First-principles data

- triclinic Br5CdClRbY [P1]: DFT (PBEsol) bulk elastic modulus 12 GPa
- cubic NSc6Sn2 [Fm-3m]: SevenNet-0 (machine-learned potential) bulk elastic modulus 83 GPa